Calculated properties

A15 Nb3Ge (space group Pm-3n), V substituting for Ge, 1 in 8 by DFT-PBEsol -> substitution energy 0.8 eV
In₂AlAs₃ (space group P6₃mc), Cd at the In position (site 1 of 2), substituted fraction x = 1/16 by SevenNet-0 (machine-learned potential) -> substitution energy 0.1 eV
hafnon (hafnium silicate), Re at the Hf position, substituted fraction x = 1/8 by DFT-r2SCAN (remark: doubtful: it includes the strain energy of another functional's geometry) -> substitution energy 10.5 eV
MoIr₃ (space group P6₃/mmc), Sr at the Mo position, substituted fraction x = 1/6 by TPSS (remark: doubtful: it includes the strain energy of another functional's geometry) -> substitution energy 3.2 eV